With transition-state theory on optB88-vdW//r2SCAN+rVV10 (no better than guessing on published processes), we obtain for the initial uptake of bis(ethylcyclopentadienyl)ruthenium after the inhibitor bis(dimethylamino)dimethylsilane (100 Pa; a layer with a one-molecule gap in each cell wherever it stays, which leaves SiOCH with none) on adsorbate-free Ru(0001) against model SiOCH (methylated a-SiO2, 2.8 Si-bound CH3 and 1.4 OH per square nanometre) (under 10 Pa of precursor) (remark: r2SCAN+rVV10 missed its lab check on sticking probabilities; first steps on ideal surfaces, not a film's selectivity; one patch of a glass that a learned potential made; the limits are for a further step that takes 1 s or no time; the slab may have a lower form; this approach missed its lab check on selectivity; uptake on Ru(0001) may be too high; uptake on SiOCH may be too high) a lower bound on the base-10 logarithm of the uptake rate on Ru(0001) relative to SiOCH at 150 °C of 14.4 and an upper limit of the log10 uptake-rate ratio Ru(0001)/SiOCH at 150 °C of 18.1.